First-principles data

| Crystal | Space group | Functional | Volume [Å³/atom] |
|---|---|---|---|
| Pt3NiS4 | Pmmm | PBE | 18 |